DFT results

Compound, Space group, System, Method, Remark, Result, expt.
SrPtAu₁₁, "P1̄, #2", "neutral hydrogen interstitial defect (Hᵢ), 26-atom cell, from the pure elements", MACE-MPA-0 (machine-learned potential), -, formation enthalpy 0.30 eV, -
AgBiOSe, P4/nmm, "(101) surface, 11.0 Å film", HSE06, -, average nearest-neighbour interatomic distance 2.463 angstrom; separation of the film's two opposite outermost atomic planes 10.82 angstrom; shortest nearest-neighbor distance 2.128 angstrom, -
ScZrN₂ (110) surface, "P4/mmm, #123", 9.0 Å film, LDA, doubtful: it includes the strain energy of another functional's geometry, surface energy σ 1.72 J/m², -
Mn₂ZnO₆ (101̄1) surface, "P3̄1m, #162", 11.9 Å film, HSE06, doubtful, conduction band minimum below the vacuum level 7.35 eV, -
In₂Al₂NAs₃, "Amm2, #38", -, PBEsol, -, density of states within about 0.4 eV of the Fermi energy 0.170 states/eV per atom, -
γ-MoC, -, -, SevenNet-l3i5 (machine-learned potential), -, bulk modulus B0 368 GPa, -
Cs₂PdH₄, "P4₂/mnm, #136", -, PBEsol+DMFT, -, largest persistent d-electron local moment in the paramagnet 0.015 μB; max. d-shell μ_inst 0.635 μB, -
WB₂ (112̄0) surface, "R3̄m, #166", 11.7 Å film, PBEsol, -, surface energy σ 3.76 J/m², -
La₂PTe, "R3m, #160", -, HSE06, doubtful: it includes the strain energy of another functional's geometry, ΔEf -1.84 eV atom⁻¹, -
Zr₂NbIn (110) surface, "P4/mmm, #123", 5.0 Å film, HSE06, doubtful: it includes the strain energy of another functional's geometry, surface energy σ 1.71 J/m², -
BaIrNiAs₂, "I4̄m2, #119", "neutral nickel self-interstitial (Niᵢ), 25-atom cell, from the pure elements", OFR2, doubtful: it includes the strain energy of another functional's geometry, formation enthalpy 0.80 eV, -
SrAsH, "P2₁/m, #11", -, HSE06, -, conduction-band effective mass 0.41 m₀, -
KMnCl₃, "I4/mcm, #140", -, LDA, -, maximum local spin moment 4.255 μB, "KMnCl3 (β, Pnma): ordered moment = 3.78 μB (for Mn, spiral magnetic structure)"
CrAsSe (001) surface, "P2₁3, #198", 12.1 Å film, r2SCAN, -, surface energy σ 0.82 J/m², -
Sr₄P₂ClBr, "P2/m, #10", -, PET-OMAD-S (machine-learned potential), -, GH 19.62 GPa; VRH Young's modulus 48.59 GPa; Voigt-Reuss-Hill Poisson ratio ν_VRH 0.238; vL (polycrystal) 3.942 km/s; transverse acoustic velocity vT in polycrystalline form 2.311 km/s; θD from the mean sound velocity 246.0 K, -
cubic perovskite BaZrO₃, -, "neutral fluorine interstitial defect (Fᵢ), 40-atom cell", PBEsol, -, total spin magnetic moment of the cell 1 μB; maximum local spin moment 0.240 μB, -
La2Zn2Al3, Cmcm, "Y substituting for La (12-fold site), 25% Y", r2SCAN+SOC, -, density of states within about 0.4 eV of the Fermi energy 0.489 states/eV per atom, -
γ-TiAl, P4/mmm, "Sb substituting for Ti, 1 in 16", r2SCAN, -, ΔE_sub 1.13 eV, -
IrP2, P21/c, "Sb substituting for P (site 2 of 2), 6.25% Sb", HSE06, -, computed maximum bandgap in the neighbourhood of the Fermi energy 1.096 eV; computed E_gap (HOMO-LUMO) 1.096 eV, "undoped IrP2 (arsenopyrite, P21/c): optical gap = 1.0 eV (powder, 295 K, approximate, diffuse reflectance)"
Hf2NiAl3, R-3m, "neutral Ni vacancy, 24-atom cell", PBEsol, -, density of states within about 0.4 eV of the Fermi energy 0.838 states/eV per atom, -
Ni4GeSi, Pmn21, "(100) surface, 5.6 Å film", EV93, -, density of states within about 0.2 eV of the Fermi energy 0.661 states/eV per atom, -
SnGe, P63/mmc, -, HSE06, doubtful: it includes the strain energy of another functional's geometry, ΔEf 0.04 eV atom⁻¹, -
RuIr₂NiAl₄, "P4mm, #99", "iridium-site platinum (Pt_Ir) (14-fold site), 1 in 8", AM05, -, density of states within about 0.4 eV of the Fermi energy 0.306 states/eV per atom, -
Al₂B₂PSb₃, "P1, #1", -, PET-MAD-S 1.6 (machine-learned potential), -, cell volume per atom 21.3 Å³ per atom, -
B19 TiPt (110) surface, "Pmma, #51", 5.9 Å film, HSE06, doubtful: it includes the strain energy of another functional's geometry, surface energy σ 2.11 J/m², -
RbSnCl3, Amm2, "(010) surface, 7.6 Å film", PBEsol, -, average nearest-neighbour interatomic distance 2.723 angstrom; separation of the film's two opposite outermost atomic planes 6.111 angstrom; shortest nearest-neighbor distance 2.509 angstrom, -
CaMgGa₂ (110) surface, "Fm3̄m, #225", 4.9 Å film, r2SCAN, -, computed band gap 0.00 eV, -
AgCu₂AlS₄, "I4̄2m, #121", "aluminum-site nickel (Ni_Al), 1 in 4", SOGGA11, -, density of states within about 0.4 eV of the Fermi energy 0.682 states/eV per atom, -
KAgSiF₆, "P312, #149", "neutral potassium self-interstitial (Kᵢ), 27-atom cell, from the pure elements", rSCAN, doubtful: it includes the strain energy of another functional's geometry, formation enthalpy -1.14 eV, -
Sc₄CN, "P2/m, #10", "neutral carbon vacancy (V_C), 24-atom cell", PBEsol, -, density of states within about 0.4 eV of the Fermi energy 0.941 states/eV per atom, -
Mg₆Ir₂Ag, "P3̄m1, #164", -, HSE06, doubtful: it includes the strain energy of another functional's geometry, ΔEf -0.29 eV atom⁻¹, -
MgSnGeO₃, "Cm, #8", -, LDA, doubtful: the cell and its end members may not have kept one structure, MgSn₂O₃–MgGe₂O₃ mixing energy (C2/m endmembers as reference) 12.49 meV/atom, -